Computed values

Crystal; Space group; Case; Method; Calculated band gap [eV]
tetragonal AlB2N2P; I-4m2, No. 119; +3% uniaxial strain along [110]; sX-LDA; 1.7